DFT-r2SCAN run on Pt4ZnGa4Si3 (P-42m), (212) surface finished: surface formation energy = 1.14 J/m^2